| Compound | Symmetry | Method | Result |
|---|---|---|---|
| monoclinic C$_{10}$H$_{18}$CuN$_{2}$O$_{8}$ | P2$_{1}$/c, monoclinic | r2SCAN+rVV10 | calculated minimum direct band gap 1.45 eV |
| tetragonal CsLiMgPo$_{2}$ | I-4m2, tetragonal | r2SCAN+rVV10 | calculated minimum direct band gap 2.17 eV; calculated E$_{g}$ (with SOC) 1.49 eV |